defective α-AlF3(01-12) surface with one AlF3 added as an ad-unit, reaction Al* + 3 F* + THF(g) → AlF3(THF)(g) at the added Al atom (originally bonded to 5 F), cell area 1.92 nm² by ωB97M-V//r2SCAN+rVV10 (remark: not checked against measurements) → overall reaction energy per atom removed 1.57 eV
β-ZrF4(100) decorated with a single ZrF4 unit, reaction Zr* + 4 F* + DME(g) → ZrF4(DME)(g) (DME = 1,2-dimethoxyethane) at the added Zr atom (originally bonded to 6 F), cell area 1.54 nm² by rev-vdW-DF2//r2SCAN+rVV10 (remark: not checked against measurements) → overall reaction energy per atom removed 0.15 eV
bulk SnF4 (space group I4/mmm), etch reaction SnF4(s) + 2 CF3COOH(g) → SnF2(CF3COO)2(g) + 2 HF(g) by RPBE//r2SCAN+rVV10 (remark: only r2SCAN+rVV10 has a lab check's verdict) → overall reaction energy per atom removed 0.40 eV
bare MgO(100), reaction Mg* + 2 HCl(g) + N2H4(g) → Mg vacancy holding 2 H + MgCl2(N2H4)(g) at a top Mg atom (originally bonded to 5 O), 1.41 nm² cell by HSE06-D3(BJ)//r2SCAN+rVV10 (remark: not checked against measurements) → overall reaction energy per atom removed -0.08 eV
Y2O3 bulk phase (space group Ia-3), etch reaction 1/2 Y2O3(s) + 3 HCl(g) + 2 PMe3(g) → YCl3(PMe3)2(g) + 1.5 H2O(g) by RPBE//r2SCAN+rVV10 (remark: only r2SCAN+rVV10 has a lab check's verdict) → overall reaction energy per atom removed -1.59 eV
ZnF2(101), reaction Zn* + 2 F* + Hhfac(g) → Zn vacancy + ZnF(hfac)(g) + HF(g) at a top Zn atom (originally bonded to 5 F), 1.32 nm² cell by HSE06-D3(BJ)//r2SCAN+rVV10 (remark: r2SCAN+rVV10 missed its lab check on which materials etch) → overall reaction energy per atom removed 2.96 eV
ScF3(100) at its fivefold site, reaction Sc* + 3 F* + en(g) → Sc vacancy + ScF3(en)(g) (en = ethylenediamine) at a top Sc atom (originally bonded to 5 F), 1.62 nm² cell by rev-vdW-DF2//r2SCAN+rVV10 (remark: not checked against measurements; includes a rearrangement of the surface; the vacancy's form may be peculiar to r2SCAN+rVV10) → overall reaction energy per atom removed 3.02 eV
fluorinated monoclinic ZrO2(-111), with 18.0 F per nm², reaction Zr* + 4 F* + NH3(g) → Zr vacancy + ZrF3(NH2)(g) + HF(g) at a top Zr atom (originally bonded to 6 F; already out on the surface, 6.4 Å from its lattice site), in a rebuilt form of the surface, 1.33 nm² cell by RPBE//r2SCAN+rVV10 (remark: r2SCAN+rVV10 missed its lab check on which materials etch; the surface has many rebuilt forms, and lower ones may exist; the surface is metastable, as it has a lower form) → overall reaction energy per atom removed 2.16 eV